{"compound": "Heusler SnAg2Li", "space_group": "Fm-3m, no. 225", "system": "Rh_Ag center, 1 in 16", "method": "PET-OMAD-S (machine-learned potential)", "substitution energy [eV]": -0.31}